formula, symmetry, system, functional, remark, result
Cs2 La2 Se3 Te1, #156, +3% biaxial strain in the (11-20) plane, SevenNet-0+D3(BJ) (machine-learned potential), -, strain energy Es 9.801 meV/atom; half-trace of the in-plane stress tensor (compression negative) 1.405 GPa
Au1 Ga2 Pd1, #123, -, r2SCAN meta-GGA, -, mean atomic volume 15.7 A^3/atom
Be3 Hg1 S4, #215, -, DFT (PBEsol), -, c44 48.35 GPa; ν (Hill average) 0.299; polycrystalline longitudinal sound velocity 5.606 km/s; transverse wave speed cT in a polycrystalline solid 3.002 km/s; θD^el 390.9 K
Cd1 Mg1 S4 Sn1 Zn1, #82, -, r2SCAN meta-GGA, -, hole effective mass mh* harmonically averaged over directions 0.723 m0
C1 Ge2 Si11, #44, at 6 GPa, r2SCAN meta-GGA, -, unit-cell parameter a 3.688 Å; lattice parameter b 3.692 Å; c-axis length 36.70 Å; mass density 3.099 g/cm³; average distance from each atom to its closest neighbor 2.246 Å; minimum distance from Ge to its nearest neighbors 2.314 Å
As1 P3 S8 Se8 Tl4, #5, -, PET-OMat-S (machine-learned potential), -, bulk elastic modulus 10 GPa
Bi2RuTiO6, R-3m, -, MACE-MPA-0 (machine-learned potential), -, min. optical phonon freq. at Γ (imag. as negative) -176.7 cm^-1
SnSiO3, P2/c, -, DD-RSH-CAM, -, calculated lowest direct band-gap energy E_dir 4.297 eV
MgZnPt6, Fm-3m, -1.6% biaxial strain in the (111) plane, HISS, -, mean density of states in a window of roughly ±0.2 eV centred on EF 0.602 states/eV per atom; strain energy Es 10.95 meV/atom; half-trace of the in-plane stress tensor (compression negative) -7.790 GPa
B2 In5 N5 P2, #160, -, rev-vdW-DF2, -, mean density of states in a window of roughly ±0.4 eV centred on EF 0.247 states/eV per atom
Ga3 In1 P4, #156, -2% biaxial strain in the (10-10) plane, HSEsol, -, calculated energy band gap 1.44 eV
Hg1 S2 Zn1, #160, -, AM05, without LO-TO splitting, highest Γ-point phonon frequency 318 cm^-1